formula & symmetry & functional & result \\
\hline
Al₂ZrB₆ & No. 191 & DFT (r2SCAN) & absorptive part of the interband relative permittivity at 0.5 eV 52; absorptive part of the interband relative permittivity at 0.75 eV 30; absorptive part of the interband relative permittivity at 1 eV 17; absorptive part of the interband relative permittivity at 1.25 eV 10; absorptive part of the interband relative permittivity at 1.5 eV 11; absorptive part of the interband relative permittivity at 2 eV 12 \\
Sn₂AgCuSr & No. 119 & DFT (r2SCAN) & absorptive part of the interband relative permittivity at 0.5 eV 20; absorptive part of the interband relative permittivity at 0.75 eV 14; absorptive part of the interband relative permittivity at 1 eV 9.9; absorptive part of the interband relative permittivity at 1.25 eV 8.7; absorptive part of the interband relative permittivity at 1.5 eV 7.1; absorptive part of the interband relative permittivity at 2 eV 12 \\
RuNb₃B₇ & No. 63 & DFT (r2SCAN) & absorptive part of the interband relative permittivity at 0.5 eV 80; absorptive part of the interband relative permittivity at 0.75 eV 67; absorptive part of the interband relative permittivity at 1 eV 69; absorptive part of the interband relative permittivity at 1.25 eV 50; absorptive part of the interband relative permittivity at 1.5 eV 41; absorptive part of the interband relative permittivity at 2 eV 27 \\
GaCuV₄C₂ & No. 187 & DFT (r2SCAN) & absorptive part of the interband relative permittivity at 0.5 eV 66; absorptive part of the interband relative permittivity at 0.75 eV 71; absorptive part of the interband relative permittivity at 1 eV 38; absorptive part of the interband relative permittivity at 1.25 eV 29; absorptive part of the interband relative permittivity at 1.5 eV 26; absorptive part of the interband relative permittivity at 2 eV 17 \\
AgPd₆Ti & No. 123 & DFT (r2SCAN) & absorptive part of the interband relative permittivity at 0.5 eV 49; absorptive part of the interband relative permittivity at 0.75 eV 55; absorptive part of the interband relative permittivity at 1 eV 35; absorptive part of the interband relative permittivity at 1.25 eV 31; absorptive part of the interband relative permittivity at 1.5 eV 37; absorptive part of the interband relative permittivity at 2 eV 38 \\
CaLa2ScTe4 & P2/m & r2SCAN+rVV10 & absorptive part of the interband relative permittivity at 0.5 eV 20; absorptive part of the interband relative permittivity at 0.75 eV 5.1; absorptive part of the interband relative permittivity at 1 eV 3.1; absorptive part of the interband relative permittivity at 1.25 eV 2.7; absorptive part of the interband relative permittivity at 1.5 eV 2.4; absorptive part of the interband relative permittivity at 2 eV 2.3 \\
SrBaSb & No. 216 & r2SCAN+rVV10 & absorptive part of the interband relative permittivity at 3 eV 9.2; absorptive part of the interband relative permittivity at 5 eV 5.7 \\
NiSrGe₂ & No. 63 & DFT (r2SCAN) & absorptive part of the interband relative permittivity at 0.5 eV 47; absorptive part of the interband relative permittivity at 0.75 eV 31; absorptive part of the interband relative permittivity at 1 eV 22; absorptive part of the interband relative permittivity at 1.25 eV 16; absorptive part of the interband relative permittivity at 1.5 eV 13; absorptive part of the interband relative permittivity at 2 eV 10 \\
PaLaPbO₂ & No. 107 & DFT (r2SCAN) & absorptive part of the interband relative permittivity at 3 eV 8.9; absorptive part of the interband relative permittivity at 5 eV 5.9 \\
Rh₂YGe & No. 194 & DFT (r2SCAN) & absorptive part of the interband relative permittivity at 0.5 eV 76; absorptive part of the interband relative permittivity at 0.75 eV 72; absorptive part of the interband relative permittivity at 1 eV 41; absorptive part of the interband relative permittivity at 1.25 eV 34; absorptive part of the interband relative permittivity at 1.5 eV 28; absorptive part of the interband relative permittivity at 2 eV 21 \\
InCa₅ & No. 123 & DFT (r2SCAN) & absorptive part of the interband relative permittivity at 0.5 eV 120; absorptive part of the interband relative permittivity at 0.75 eV 37; absorptive part of the interband relative permittivity at 1 eV 20; absorptive part of the interband relative permittivity at 1.25 eV 13; absorptive part of the interband relative permittivity at 1.5 eV 7.1; absorptive part of the interband relative permittivity at 2 eV 4.1 \\
In₅TaZr₆ & No. 65 & DFT (r2SCAN) & absorptive part of the interband relative permittivity at 0.5 eV 72; absorptive part of the interband relative permittivity at 0.75 eV 44; absorptive part of the interband relative permittivity at 1 eV 33; absorptive part of the interband relative permittivity at 1.25 eV 28; absorptive part of the interband relative permittivity at 1.5 eV 24; absorptive part of the interband relative permittivity at 2 eV 21 \\